Calculated properties

Crystal	Case	Theory	Remark	Result
AlN(0001) with 0.75 ML OH and 0.25 ML H₂O on the top-layer Al atoms	band of the bend of OH bonded to Al (mixed with the Al-O stretch of OH bonded to Al; torsion of OH2 bonded to Al; the lower in wavenumber of 2 such; 7 modes per cell), 1.0 nm² surface cell	r2SCAN+rVV10	the slab has an unscreened polarization field; noisy force constants	lowest harmonic frequency in the band 781 cm^-1; maximum harmonic wavenumber among the band's modes 844 cm^-1; ω_harm for an E-field along the surface normal 791 cm^-1; harmonic IR band position for light polarized parallel to the surface 810 cm^-1
OH-terminated α-cristobalite SiO₂(101) with 4.9 single Si-OH groups per nm²	band of the C-C stretch of CH bonded to two C and Hf (the higher in wavenumber of 2 such; 2 modes per cell) at the reacting site before the step O-Hf(C5H5)(NMe2)2* → O-HfH(C5H5)(NMe2)* + MeN=CH2 (earlier: HfCp(NMe2)3 binds at O-H and loses NMe2 as HNMe2), 1.6 nm² surface cell	r2SCAN+rVV10	such values missed their lab check in r2SCAN+rVV10	lowest harmonic frequency in the band 1389 cm^-1; maximum harmonic wavenumber among the band's modes 1395 cm^-1
otherwise H-saturated Si(110) surface	band of the bend of SiH bonded to three Si (4 modes per cell) at the reacting site before the step SiH3Cl(g) → SiH3* + Cl* (at two bonded surface atoms (bare Si and bare Si)), 1.3 nm² surface cell	r2SCAN+rVV10	-	lowest harmonic frequency in the band 605 cm^-1; maximum harmonic wavenumber among the band's modes 642 cm^-1
α-Al₂O₃(0001) (hydroxylated, bridging OH: 15.3 nm⁻²)	band of the Mo-F stretch of F bonded to Mo (2 modes per cell) at the reacting site before the step O-MoF5* + H2O → O-MoF4(OH)* + HF (earlier: MoF6 binds at O-H and loses F as HF), 1.4 nm² surface cell	r2SCAN+rVV10	such values missed their lab check in r2SCAN+rVV10	lowest harmonic frequency in the band 676 cm^-1; maximum harmonic wavenumber among the band's modes 706 cm^-1; ω_harm for an E-field along the surface normal 682 cm^-1; harmonic IR band position for light polarized parallel to the surface 693 cm^-1
bare (0001) surface of β-Si₃N₄	band of the antisymmetric deformation of CH3 bonded to N (mixed with the scissor of CH2 bonded to C and N; antisymmetric deformation of CH3 bonded to C; the higher in wavenumber of 2 such; 7 modes per cell) at the reacting site after the step Hf(NEtMe)4 → Hf(NEtMe)3* + NEtMe*, 1.5 nm² surface cell	r2SCAN+rVV10	such values missed their lab check in r2SCAN+rVV10; the product may have lower forms	lowest harmonic frequency in the band 1462 cm^-1; maximum harmonic wavenumber among the band's modes 1509 cm^-1
otherwise H-covered Ge(110)	band of the Ge-H stretch of GeH bonded to three Ge (2 modes per cell) at the reacting site before the step Si2H6(g) → Si2H5* + H* (at two bonded surface atoms (bare Ge and bare Ge)), 1.4 nm² cell	r2SCAN+rVV10	-	lowest harmonic frequency in the band 2020 cm^-1; maximum harmonic wavenumber among the band's modes 2042 cm^-1
hydroxylated m-HfO₂(1̄11) with 2.3 terminal and 2.3 bridging OH groups per nm²	band of the umbrella of CH3 bonded to Si (3 modes per cell) at the reacting site after the step O-H* + SiMe3(NMe2) → O-SiMe3* + HNMe2, 1.3 nm² surface cell	r2SCAN+rVV10	such values missed their lab check in r2SCAN+rVV10; the product may have lower forms	lowest harmonic frequency in the band 1261 cm^-1; maximum harmonic wavenumber among the band's modes 1271 cm^-1; ω_harm for an E-field along the surface normal 1270 cm^-1; harmonic IR band position for light polarized parallel to the surface 1263 cm^-1
GaN(0001) with 0.75 ML OH and 0.25 ML H₂O on the top-layer Ga atoms	band of the O-H stretch of OH bonded to Ga (3 modes per cell), 1.0 nm² surface cell	r2SCAN+rVV10	the slab has an unscreened polarization field	lowest harmonic frequency in the band 3745 cm^-1; maximum harmonic wavenumber among the band's modes 3778 cm^-1